Simulation summary

With DFT (r2SCAN), we obtain for a Zn atom (bonded to 4 O at 1.95 to 2.10 Å) in amorphous indium gallium zinc oxide with an atomic ratio of In:Ga:Zn = 1:1:2 (quenched sample no. 6, free of defects) (remark: such values missed their lab check; a learned potential made the glass) a C_Q(⁶⁷Zn) of 23.9 MHz and a quadrupole asymmetry parameter η of 0.69.

With transition-state theory on r2SCAN-D4//PBE0-D3(BJ) with Lindemann falloff, we obtain for the gas-phase reaction Zn(N(CH3)2)(C2H5) → ZnH(C2H5) + CH3NCH2 (remark: the same calculation in ωB97M-V missed its lab check on main-group rates) a log10 of the rate coefficient in s⁻¹ at 300 °C with N₂ as bath gas at 100 Pa of -1.8.

With r2SCAN + T-matrix and Boltzmann transport, we obtain for a vacancy on Al's site in cubic aluminum monophosphide (defect charge -3, concentration 1e20 cm⁻³, carrier-phonon scattering not included) (remark: this method missed its lab check on dopants that give free carriers; the defect's scattering is probably a little low; the change in the bonds probably reaches beyond the atoms calculated; a lower structure may have been missed; this charge state may not be the stable one) a suppression of the phonon thermal conductivity at room temperature of 58 % and an additional thermal resistivity at room temperature of 13 m K/kW.

Calculations on the Mn(In) defect in bixbyite indium sesquioxide (q = +1, S = 3/2, 6-fold coordinated In site with a mean O–In distance of 2.18 Å, approximate S₆ symmetry) with r2SCAN on HSE06 geometries yield an integrated spin density summed over all In sites of 0.05 electrons, an integrated spin density summed over all Mn sites of 2.98 electrons and an integrated spin density summed over all O sites of -0.03 electrons.

With LAK, we obtain for O vacancy (V_O) in an MIM stack of amorphous HfO₂ with Pt(111) electrodes (at interface 2, 2.1 Å away from the last atomic plane of the electrode, bonded to 2×Hf and 1×Pt, 9.9×10¹³ cm⁻²) (remark: one site in one model; run without spin; not checked against measurements) an E^f at EF of the metal electrode, vs. O₂ molecules of 1.61 eV, a scavenging energy for moving this site's O to an interstitial site inside the electrode (negative = favourable) of 2.58 eV and an O transfer energy from this site to the nearer interface (negative = favourable) of 0.15 eV.

With HSE06 (partly with r2SCAN force constants) + T-matrix and Boltzmann transport, we obtain for the Hf(Ge) defect in zinc-blende Ge₀.₅Si₀.₅ in F4̄3m, no. 216 (modeled as ordered, 1 x 10^20 uncharged defects per cm^3, with off-centering of the hafnium atom, within the RTA at 300 K) (remark: the same calculation in r2SCAN missed its lab check; from a small supercell, whose images affect the defect strongly; the real, disordered material conducts heat much less well) a frequency below which phonons carry 50% of the heat of 1.2 THz and a phonon MFP Λ at κ_cum/κL = 50% of 170 nm.

With ωB97M-V//ωB97X-D3(BJ), we obtain for gaseous Htriaz (name: 1,3-diisopropyltriazene) (remark: not checked against measurements; more diffuse functions might bind the anion more; the ion is at best metastable) an anion VDE of 0.06 eV.

Calculations on the gas-phase reaction CH2ICHO → CH2CO + HI with ωB97M-V//PBE0-D3(BJ) (remark: not checked against measurements) yield a ΔrH(298 K) of 51.1 kJ mol⁻¹.

With transition-state theory on HSE06-D3(BJ)//r2SCAN+rVV10, we obtain for the reaction O-H* + MoO2Cl2 → O-MoO2Cl* + HCl at a full inhibitor layer of 1,2-ethanedithiol (bound by ethanedithiol + OH* → C2H5S2* + H2O; 2.7 per nm²), less one molecule per cell, on amorphous Al2O3 with 7.2 OH per nm² (1.11 nm² cell, gas at 10 Pa) (remark: not checked against measurements; one patch of a glass that a learned potential made; the slab has a lower form; with estimated vibrations) a log10(k/s⁻¹) from the adsorbed state at 400 °C of 4.8.

With r2SCAN+rVV10, we obtain for Nb single atom + V_Se(top) in free-standing 1T-PtSe₂ monolayer (remark: this method missed its lab check) an energy of the transition state for crossing the sheet, with the free atom as zero of -3.19 eV and a transition-state energy of through-layer migration, bulk niobium as reference of 3.57 eV.

Calculations on the reaction [C5H9O2]* + MoCl5 → Cl* + [C5H9O2]MoCl4 at a full inhibitor layer of pivalic acid (bound by tBuCOOH + NH2* → C5H9O2* + NH3; 3.4 per nm²) on NH₂/NH-terminated amorphous Si₃N₄ (4.3 NH₂/nm², 4.3 NH/nm²) (supercell area 1.16 nm², p_gas = 10 Pa) with transition-state theory on rev-vdW-DF2//r2SCAN+rVV10 (remark: not checked against measurements; from a constrained structure, not a true saddle; its edge-sharing tetrahedra may be unusually reactive; one patch of a glass that a learned potential made; the slab has a lower form; with estimated vibrations) yield an Arrhenius activation energy referenced to the adsorbed state at 400 °C of 5.57 eV, a log10(k/s⁻¹) from the adsorbed state at 400 °C of -31.1 and a decadic logarithm of the reaction probability per incident molecule at 400 °C of -45.0.

Calculations on N_O in a stack of (010)-oriented m-HfO₂ between (001)-oriented TiN electrodes with an O excess of 7.5 nm⁻² (at interface 1, 1.5 Å away from the last atomic plane of the electrode, bonded to 1×Hf and 1×Ti, 9.4×10¹³ cm⁻²) with DFT (r2SCAN) (remark: one site in one model) yield an electrons donated by the defect to the electrode (Bader) of -0.42, a shortest bond distance from the N atom, to a neighboring Ti of 1.78 Å and a Bader charge of the N atom of -1.43 e.